DFT results

| compound | system | functional | remark | NQCC C_Q for ¹⁷O [MHz] | electric field gradient asymmetry parameter |
|---|---|---|---|---|---|
| amorphous In-Ga-Zn oxide (In:Ga:Zn = 3:2:1) | O atom (bonded to 1 In, 1 Ga and 1 Zn; 2.61 Å from the defect) at interstitial H (charge -1; as H on metal; nearest metals In at 1.8 Å, In at 2.2 Å, Zn at 2.8 Å, In at 3.2 Å and Ga at 3.4 Å) | r²SCAN | such values missed their lab check; a learned potential made the glass; usually not the lowest form at this charge | 5.73 | 0.53 |